Task: estimate the RPBE result for Ir1 Mn3(101̄0) surface (space group P6₃/mmc, no. 194) (d_slab = 8.9 Å) (remark: doubtful).
Answer: work function φ 4.70 eV

Q: What does DFT-PBE give for MnP-type platinum monosilicide(010) surface (d_slab = 7.3 Å)?
A: The work function φ is 4.87 eV.
In experiments on PtSi (Pnma), the work function is 5.4 eV (approximate mid-value of reported values).

Task: estimate the r2SCAN+SOC result for Ag2 Cu1 Sn1(100) surface (space group P2₁/m, no. 11) (d_slab = 14.6 Å).
Answer: work function φ 4.38 eV

Task: estimate the DFT (r2SCAN) result for C49-titanium disilicide(001) surface (d_slab = 5.3 Å).
Answer: work function φ 4.49 eV
Experiment gives TiSi2 (Fddd) a work function of 4 eV.

Q: What does DFT-PBE give for iron tetraboride(010) surface (space group Pnnm, no. 58) (d_slab = 5.3 Å) (remark: doubtful)?
A: The work function φ is 5.88 eV.

Q: What does DFT-PBE give for a (111)-oriented film of Ag3 In1 (~10 Å thick)?
A: The work function φ is 4.35 eV.

Q: What does DFT-PBEsol give for an iron dopant on a molybdenum site (next to 3 S, 2 Se and 1 Te) in a sheet of Mo2 S2 Se1 Te1 (25% Fe substitution) (remark: doubtful)?
A: The work function φ is 4.25 eV.

Task: estimate the DFT-PBEsol result for C1 N3 Nb2 Ta2(010) surface (space group C2/m, no. 12) (d_slab = 4.5 Å).
Answer: work function φ 4.13 eV

Q: What does DFT-PBE give for Ge1 Re2 Si1(100) surface (space group P2₁, no. 4) (d_slab = 9.6 Å)?
A: The work function φ is 4.49 eV.

Task: estimate the DFT-PBEsol result for Al2 Co1 Cu1(110) surface (space group P4/mmm, no. 123) (d_slab = 6.1 Å).
Answer: work function φ 4.82 eV

Task: estimate the DFT-PBEsol result for Co1 Ge1 Ni1 Si1(010) surface (space group Pmc2₁, no. 26) (d_slab = 5.8 Å).
Answer: work function φ 4.37 eV

Task: estimate the DFT-PBEsol result for the (11-20) surface of CuPt-ordered Ga2AsSb (space group R3m) (6.3 Å film).
Answer: work function φ 4.79 eV